DFT results

Nb4CN3 (space group C2/m), chemically ordered, C2/m; PBEsol; D(E) averaged from about 0.4 eV below to about 0.4 eV above EF: 0.334 states/eV per atom
Fe2HgP2O8 (space group Fddd); PBE+U; largest on-site spin moment: 3.760 μB